* MgScAlHfO6 (R3, No. 146): MACE-MPA-0 (machine-learned potential) average volume per atom 11.0 Å3/atom
* PtIr2Si2 (P-3m1, No. 164): LDA computed bandgap energy 0.00 eV
* BeCdHgTe3 (P3m1, No. 156): PBEsol directionally averaged hole effective mass (harmonic mean) 0.125 m0, arithmetic mean of the Voigt and Reuss shear moduli 17.23 GPa, Hill-averaged Young's modulus 45.88 GPa, elastic stiffness c11 66.66 GPa, elastic stiffness c12 31.86 GPa
* WMo2SiN2 (P4mm): WC D(E) averaged from about 0.2 eV below to about 0.2 eV above E_F 0.440 states/eV per atom
* AgC6F5 (pentafluorophenylsilver) (Cmcm, No. 63), +3.38% [001]/[100] shear strain: G0W0+BSE E_X (lowest bright state) 4.102 eV, refractive index n at 589 nm with electron-hole interaction 1.832
* InAl5Sb6 (Pm, No. 6), biaxially strained by -1% in the (001) plane: PBEsol average volume per atom 29.7 Å3/atom
* CH7P7O4 (Pc, No. 7), biaxially strained by +2% in the (100) plane: r2SCAN+D3(BJ) conduction-band effective mass 2.42 m0
* Rb2MgF2I2 (I4/mmm, No. 139): PBEsol+D3(BJ) (remark: doubtful) directionally averaged hole effective mass (harmonic mean) 0.876 m0